DFT-r2SCAN predicts that Ba4Be4Si19 [P42mc] has a density of 3.46 g/cm³, an energy above competing phases of 3 meV/atom and a cohesive energy of 4.36 eV/atom.
DFT-r2SCAN predicts that PdLi₂ [Fm-3m, no. 225] has a density of 3.79 g/cm³, a cohesive energy of 2.49 eV/atom and a states at Fermi level of 0.149 per eV per atom.
DFT-r2SCAN predicts that W₂ZnBaTe₆ [P-1, no. 2] has a density of 7.22 g/cm³, an energy above competing phases of 52 meV/atom, a cohesive energy of 3.86 eV/atom and a states at Fermi level of 0.16 per eV per atom.
DFT-r2SCAN gives Ba4CoFeN4 [Pnma] a density of 5.42 g/cm³, an energy above competing phases of 46 meV/atom and a cohesive energy of 4.31 eV/atom.